First-principles data

* gaseous Co(CO)(NO)(OH2), name: aqua(carbonyl)(nitrosyl)cobalt: CCSD(T)//ωB97X-D3(BJ) (remark: not checked against measurements; not a one-electron transition, so may not be a spectrum's first strong band) VDE (fragmented anion, loosely held together) 2.68 eV
* gaseous BMe2(NH3), name: amminedimethylboron: CCSD(T)//ωB97X-D3(BJ) (remark: not checked against measurements; the ion is at best metastable) VDE (fragmented anion, loosely held together) 0.66 eV
* gaseous Ti(OtBu), name: (tert-butoxo)titanium: ωB97M-V//ωB97X-D3(BJ) (remark: not checked against measurements) vertical detachment energy of the anion 0.86 eV
* gaseous AlH(AsH3), name: (arsine)hydridoaluminium: r²SCAN-D4//ωB97X-D3(BJ) (remark: not checked against measurements) anion VDE (rearranged anion structure) 1.58 eV
* gaseous GeMe3I, name: iodotrimethylgermane: PBE0-D3(BJ)//ωB97X-D3(BJ) (remark: not checked against measurements; probably a little low, as the bonds to iodine come out too short) VDE (fragmented anion, loosely held together) 3.02 eV
* gaseous Co(SiH3)(CO), name: carbonyl(silyl)cobalt: B2GP-PLYP-D3(BJ)//ωB97X-D3(BJ) (remark: not checked against measurements; the double hybrid and the other functionals disagree) vertical detachment energy of the anion 1.07 eV
* gaseous C2Cl4, name: tetrachloroethylene: ωB97M-V//ωB97X-D3(BJ) (remark: not checked against measurements) vertical detachment energy of the anion 2.91 eV
* gaseous RuOI2, name: diiodooxoruthenium: PBE0-D3(BJ)//ωB97X-D3(BJ) (remark: not checked against measurements; probably a little low, as the bonds to iodine come out too short) vertical detachment energy of the anion 3.15 eV
* gaseous FeS2, name: iron disulfide: r²SCAN-D4//ωB97X-D3(BJ) (remark: not checked against measurements) vertical detachment energy of the anion 3.50 eV
* gaseous IrHF, name: fluorohydridoiridium: B2GP-PLYP-D3(BJ)//ωB97X-D3(BJ) (remark: not checked against measurements) vertical detachment energy of the anion 2.83 eV
* gaseous CHCl, name: chloromethylene: CCSD(T)//ωB97X-D3(BJ) (remark: not checked against measurements) vertical detachment energy of the anion 1.46 eV
* gaseous FeF2(CO)4, name: tetracarbonyldifluoroiron: r²SCAN-D4//ωB97X-D3(BJ) (remark: not checked against measurements) anion VDE (rearranged anion structure) 3.53 eV
* gaseous IrBr4, name: iridium tetrabromide: ωB97M-V//ωB97X-D3(BJ) (remark: not checked against measurements) vertical detachment energy of the anion 4.82 eV
* gaseous IrI4, name: iridium tetraiodide: B2GP-PLYP-D3(BJ)//ωB97X-D3(BJ) (remark: not checked against measurements; a ground state's spin is unsure; probably a little low, as the bonds to iodine come out too short) vertical detachment energy of the anion 3.90 eV
* gaseous HfI(NMe2)3, name: tris(dimethylamido)iodohafnium: ωB97M-V//ωB97X-D3(BJ) (remark: not checked against measurements; probably a little low, as the bonds to iodine come out too short; the ion is at best metastable) vertical detachment energy of the anion 0.99 eV
* gaseous SnMe3(OSiH3), name: trimethyl(siloxo)tin: PBE0-D3(BJ)//ωB97X-D3(BJ) (remark: not checked against measurements; the ion is at best metastable) vertical detachment energy of the anion 1.70 eV
* gaseous Hthd, name: 2,2,6,6-tetramethyl-3,5-heptanedione (enol): B2GP-PLYP-D3(BJ)//ωB97X-D3(BJ) (remark: not checked against measurements; more diffuse functions might bind the anion more; the ion is at best metastable) vertical detachment energy of the anion 0.09 eV
* gaseous BCl2(OSiMe3), name: dichloro(trimethylsiloxy)borane: B2GP-PLYP-D3(BJ)//ωB97X-D3(BJ) (remark: not checked against measurements; the ion is at best metastable) vertical detachment energy of the anion 1.51 eV
* gaseous GeH2MeCl, name: chloro(methyl)germane: CCSD(T)//ωB97X-D3(BJ) (remark: not checked against measurements; the ion is at best metastable) vertical detachment energy of the anion 2.04 eV
* gaseous HfF4(NHMe2), name: (dimethylamine)tetrafluorohafnium: PBE0-D3(BJ)//ωB97X-D3(BJ) (remark: not checked against measurements; the ion is at best metastable) vertical detachment energy of the anion 0.96 eV
* gaseous TiF(OH)3, name: fluorotrihydroxotitanium: CCSD(T)//ωB97X-D3(BJ) (remark: not checked against measurements; a large triples correction) vertical detachment energy of the anion 1.50 eV
* gaseous RuH2F, name: fluorodihydridoruthenium: CCSD(T)//ωB97X-D3(BJ) (remark: not checked against measurements) vertical detachment energy of the anion 2.08 eV
* gaseous CrOBr, name: bromooxochromium: CCSD(T)//ωB97X-D3(BJ) (remark: not checked against measurements; spin-contaminated) vertical detachment energy of the anion 2.21 eV
* gaseous AgCl(PMe3), name: chloro(trimethylphosphine)silver: r²SCAN-D4//ωB97X-D3(BJ) (remark: not checked against measurements; the ion is at best metastable) vertical detachment energy of the anion 0.97 eV
* gaseous BMe(AsH3), name: (arsine)(methyl)boron: PBE0-D3(BJ)//ωB97X-D3(BJ) (remark: not checked against measurements; the ion is at best metastable) vertical detachment energy of the anion 0.74 eV
* gaseous ReO, name: rhenium monoxide: B2GP-PLYP-D3(BJ)//ωB97X-D3(BJ) (remark: not checked against measurements) vertical detachment energy of the anion 1.79 eV
* gaseous TaClBr2, name: dibromochlorotantalum: PBE0-D3(BJ)//ωB97X-D3(BJ) (remark: not checked against measurements) vertical detachment energy of the anion 1.91 eV
* gaseous iPr, name: isopropyl radical: ωB97M-V//ωB97X-D3(BJ) (remark: not checked against measurements; more diffuse functions might bind the anion more; the ion is at best metastable) vertical detachment energy of the anion 0.15 eV
* gaseous GaMe3(AsH3), name: (arsine)trimethylgallium: ωB97M-V//ωB97X-D3(BJ) (remark: not checked against measurements; the ion is at best metastable) vertical detachment energy of the anion 1.45 eV
* gaseous IrCp(CO)(CNMe), name: carbonyl(cyclopentadienyl)(methyl isocyanide)iridium: ωB97M-V//ωB97X-D3(BJ) (remark: not checked against measurements; the ion is at best metastable) vertical detachment energy of the anion 1.08 eV
* gaseous AlMe(OH2), name: aqua(methyl)aluminium: B2GP-PLYP-D3(BJ)//ωB97X-D3(BJ) (remark: not checked against measurements; more diffuse functions might bind the anion more; the ion is at best metastable) VDE (fragmented anion, loosely held together) 0.27 eV
* gaseous CF3COOH, name: trifluoroacetic acid: B2GP-PLYP-D3(BJ)//ωB97X-D3(BJ) (remark: not checked against measurements; the ion is at best metastable) vertical detachment energy of the anion 1.18 eV